Ti3CrN4 [C2/m] / optB88-vdW / density of states within about 0.2 eV of the Fermi energy 0.367 states/eV per atom / degree of spin polarisation around E_F -28.39 % / largest local magnetic moment (spin contribution) 1.598 Bohr magnetons
Li2AgCd (100) [F-43m], 6.9 Å thick / PBE+D3 / E_vac − E_F 3.61 eV
PdNiSi2 (100) [P2_1], 9.0 Å thick / DFT-PBEsol / E_vac − E_F 4.97 eV
PtPdSi2 [Pmn21], (010) surface, 11.1 Å film / DFT-PBEsol / surface energy per unit area 1.79 J m-2